First-principles data

r²SCAN, harmonic predicts that Y3Te2Se2 (C2/m) (element: Y) has an RMS displacement of Y along one axis at 298 K (r2SCAN) of 0.094 Å.